Calculated properties

Within r2SCAN+U, Ca4Cr3VO16 (C222) is found to have a computed E_gap of 0.00 eV.

cubic BaO3Sn was studied in B3LYP, where its computed E_gap equals 2.38 eV. Measurements on it find a band gap of 3.0 eV (perovskite, approximate).

Cd14SnTe16 (cadmium tin telluride) (I-42m) was studied in HSE06, where its computed E_gap equals 1.01 eV.

InMg2N4P (I-42m) was studied in HSE06, where its computed E_gap equals 3.01 eV.

ordered Sr0.5Ca0.5O2 (C2) was studied in HSE06, where its computed E_gap equals 5.28 eV.

O10Si3SrY2 (P-1) was studied in r²SCAN, where its computed E_gap equals 5.75 eV.

Within HSE06, KIrO2 (P63/mmc) is found to have a computed E_gap of 3.37 eV.

Within r²SCAN, Pd13Te3 (Fd-3m) is found to have a computed E_gap of 0.00 eV.

Within HSE06, LiCu2TaS4 (lithium copper tantalum sulfide) (P-42m) is found to have a computed E_gap of 2.87 eV.

TaW4C5 (tantalum tungsten carbide) (P63/mmc) was studied in r²SCAN, where its computed E_gap equals 0.00 eV.

TlBa2InO5 (Ima2) was studied in r²SCAN, where its computed E_gap equals 0.67 eV.

Within DD-r2SCANH with spin-orbit coupling, Ga2S3 (gallium sulfide) (P-3m1) is found to have a computed E_gap of 2.97 eV. Experimentally, Ga2S3 (Cc) has a band gap of 2.8 eV.